| Compound | Symmetry | Case | Theory | Bulk modulus B0 [GPa] |
|---|---|---|---|---|
| LiBaAl2Si2 | P-3m1 | - | r2SCAN | 53 |
| V3N2 | R-3 | - | PBE | 251 |
| Mn2RuPt | I4/mmm | - | r2SCAN | 187 |
| CaNi2As2 | I4/mmm | - | r2SCAN | 94 |
| ScNiSi2 | Cmcm | - | r2SCAN | 142 |
| Pd4In | I4/m | - | r2SCAN | 166 |
| NaRhP | P4/nmm | NM calculation | r2SCAN | 66 |
| ZrB | Pbam | - | PBE | 162 |